When C6H14N8NiO2 (P2_1/c) (at 2 GPa) is calculated with r2SCANh, the calculated band gap Eg is 2.38 eV.

We ran HSE06 on Ag2GeSiTe4 (Ama2) and found that its calculated band gap Eg is 0.20 eV.

When CSe2 (Cmce) (at 1 GPa) is calculated with HSE06+D3, the calculated band gap Eg is 2.70 eV.

We ran revM06 on LaH2Br (R-3m) (under +2.25% shear between [11-20] and [0001]) and found that its calculated band gap Eg is 4.98 eV.

We ran r2SCAN0 on GeSb4S7 (P-3m1) (+0.75% biaxial strain parallel to (0001)) and found that its calculated band gap Eg is 1.54 eV.

When intermetallic YZnAl4 (F-43m) (using the YMgAl4 cell parameters) is calculated with AM05, the calculated band gap Eg is 0.00 eV.

We ran HSE06 on rubidium barium arsenide (RbBaAs) (P-62m) (using the KBaAs cell parameters) and found that its calculated band gap Eg is 0.94 eV.

When intermetallic Ag5In2Sn (I4/mmm) is calculated with PBEsol, the calculated band gap Eg is 0.00 eV.

We ran AM05 on MgLaNi2Sb2 (P-3m1) and found that its calculated band gap Eg is 0.00 eV.

We ran r2SCAN on RhRu7 (Fm-3m) (on the lattice of RhCo7) and found that its calculated band gap Eg is 0.00 eV.

We ran PBEsol on Te (P3121) (+1.8% shear strain between [11-20] and [1-100]) and found that its calculated band gap Eg is 0.00 eV. Measurements on unstrained Te (P3121) find a band gap of 0.32 eV (300 K, direct).

When Sr2Pd4As3Sb (P-4m2) is calculated with LDA, the calculated band gap Eg is 0.00 eV.

When Sn3Ge3Si2 (R3m) is calculated with revTPSS, the calculated band gap Eg is 0.00 eV.

We ran PBEsol on intermetallic NbTa3Co7Cu (P3m1) and found that its calculated band gap Eg is 0.00 eV.

We ran LDA on intermetallic RuNi2Pt2Pd (P4/mmm) (+1% biaxial strain parallel to (001)) and found that its calculated band gap Eg is 0.00 eV.

When rubidium titanium fluoride (Rb2TiF5) (P4/mmm) is calculated with PBEsol, the calculated band gap Eg is 0.00 eV.